{"formula": "scission of surface-bound CH3C into surface-bound CH3 and a carbon adatom on the Si termination of Mo5Si3(110)", "xc": "rev-vdW-DF2", "transition-state C–C bond length for the bond being broken [angstrom]": 2.05, "imaginary frequency of the transition state (magnitude, rigid slab) [cm⁻¹]": 473, "net QTAIM charge on the adsorbate in the transition state [e]": -1.56, "ZPE correction to the forward barrier [eV]": -0.10}
{"formula": "MoOCl4* on NH-precovered Mo(110), 10.7 NH nm⁻²", "case": "A = 1.12 nm²", "xc": "optB88-vdW//rev-vdW-DF2", "remark": "the same calculation in rev-vdW-DF2 missed its lab check on clean surfaces; the layer rearranges into a higher form than its reference, and a lower one may exist", "surface binding energy of the adsorbate, E_b (negative if bound) [eV]": -3.45}
{"formula": "isolated neutral Zn–Nb atom pair", "case": "putative electronic ground state", "xc": "scalar-relativistic r2SCAN", "ε_HOMO(R = 1.3 Å) [eV]": -3.55, "ε_HOMO(R = 1.4 Å) [eV]": -4.03, "ε_HOMO(R = 1.5 Å) [eV]": -4.02, "ε_HOMO(R = 1.6 Å) [eV]": -4.03, "ε_HOMO(R = 1.8 Å) [eV]": -3.69, "ε_HOMO(R = 2 Å) [eV]": -3.50}
{"formula": "tetragonal (P42/nmc) ZrO2 doped with 6.25 at.% Ce (cation basis)", "case": "on a (111) polar-phase template at +2% epitaxial strain, in its own energetically favored orientation, one Zr30Ce2O64 quasirandom configuration", "xc": "DFT-LDA", "remark": "the same calculation in r2SCAN+rVV10 missed its lab check; linear only in small fields", "mean static dielectric constant at fixed strain": 52.0, "static permittivity normal to the film at fixed strain, with its fourfold axis at about 55° to the film's normal": 30.6, "ε_min^S (static, smallest principal value)": 20.5, "intermediate principal component of the static permittivity tensor (clamped)": 40.3, "largest eigenvalue of the static dielectric tensor at fixed strain": 95.3}
{"formula": "beta-Si3N4", "sg": "P63/m", "case": "Ti on Si's site, net spin 0 μB at charge 0 and 1 μB at charge -1", "xc": "DD-r2SCAN", "acceptor level (0/−) above E_v [eV]": 4.00, "acceptor level (0/−) below E_c [eV]": 2.95}
{"formula": "the gas-phase ligand exchange WH2Cp2 + Zn(C2H5)2 → WH(C2H5)Cp2 + ZnH(C2H5)", "xc": "PW6B95-D3(BJ)//ωB97X-D3(BJ)", "remark": "not checked against measurements; part of the path wasn't followed, so the barrier may be higher", "relative enthalpy ΔH of the singlet TS at 298 K (separated reactants as zero) [kJ mol⁻¹]": 116.2}
{"formula": "wurtzite GaN", "sg": "P6_3mc", "case": "fluorine in an interstitial position neighboring hydrogen in an interstitial position, charge +1, spin 1/2, about C1 symmetry, nucleus: Ga with 4 N at 1.90 to 1.94 Å, 1.9 Å from the atom with the most spin", "xc": "PBEsol on HSE06 geometries", "remark": "a lower, rearranged state exists", "e²qQ/h for ⁶⁹Ga [MHz]": 26.3, "spin density integrated over the atom's Voronoi cell [electrons]": 0.000}
{"formula": "amorphous In-Ga-Zn oxide (In:Ga:Zn = 1:1:2)", "case": "Zn atom (neighbours O at 1.94, 1.97, 1.98 and 2.07 Å; nearest metal Zn at 2.77 Å; 4.98 Å from the defect) at an O vacancy (charge +1; the missing O was bonded to 1 Ga and 2 Zn; nearest metals Ga at 1.9 Å, Zn at 2.1 Å, Zn at 2.5 Å, Zn at 3.2 Å and Ga at 3.3 Å)", "xc": "LAK on r2SCAN geometries", "remark": "not checked against measurements; a learned potential made the glass; the isotropic part lacks core polarization; this form is never the stable one in HSE06", "A_iso(⁶⁷Zn) [MHz]": 8.0, "smallest-magnitude principal value of the ⁶⁷Zn hyperfine tensor [MHz]": 6.9, "principal ⁶⁷Zn hyperfine coupling constant of intermediate magnitude [MHz]": 7.8, "⁶⁷Zn hyperfine tensor eigenvalue of greatest magnitude [MHz]": 9.4}
{"formula": "the aqueous cleavage of the Si-Si bond of Si(SiH3)2(OH)-SiH3 (a cluster model of silicon) by HF", "case": "1 further explicit water, etchant at 1 mol/L, associative path", "xc": "PBE0-D3(BJ)/SMD//B3LYP-D4", "remark": "this method missed its lab check", "free energy of the pre-reaction complex with respect to the isolated reactants at 25 °C [kJ mol⁻¹]": 15.9, "activation free energy ΔG‡ from the isolated reactants to TS1 at 25 °C (H transfer with formation of the Si-F bond) [kJ mol⁻¹]": 100.4, "Gibbs free energy of the first intermediate (adduct) relative to the separated reactants at 25 °C [kJ mol⁻¹]": 67.1, "G(INT2) − G(separated reactants) at 25 °C (bond broken, new group on the center) [kJ mol⁻¹]": 136.8, "ΔG‡ for H transfer via TS3 measured from the separated reactants at 25 °C [kJ mol⁻¹]": 141.2, "product-complex free energy at 25 °C, referenced to the free reactants [kJ mol⁻¹]": -65.7}
{"formula": "gaseous RhCp(CO)(thf)", "case": "thf: tetrahydrofuran", "xc": "ωB97M-V//PBE0-D3(BJ)", "ground-state spin multiplicity": 1}
{"formula": "atomic N adsorbed on bare InP(110)", "case": "coverage 0.68 per nm²", "xc": "rev-vdW-DF2//r2SCAN+rVV10", "remark": "the same calculation in r2SCAN+rVV10 missed its lab check; a bond of the surface opens", "adsorption energy, negative when adsorption is favourable [eV]": -3.62, "adsorption energy referenced to half a gas-phase N2 molecule [eV]": 1.54}
{"formula": "isolated neutral P–Bi atom pair", "case": "lowest electronic state obtained, classical binary collision, repulsive part of the potential only, energy in the centre-of-mass frame", "xc": "scalar-relativistic r2SCAN", "remark": "not checked against measurements", "elastic momentum-transfer cross section Q_m at 100 eV [Å²]": 4.52, "elastic momentum-transfer cross section Q_m at 300 eV [Å²]": 2.75, "elastic momentum-transfer cross section Q_m at 1000 eV [Å²]": 1.46, "elastic momentum-transfer cross section Q_m at 3000 eV [Å²]": 0.735}